Computed values

When Li2PuCl8 in C2/m, #12 is calculated with r2SCAN+rVV10, the electron effective mass at 11° from c* is 8.2 m_0.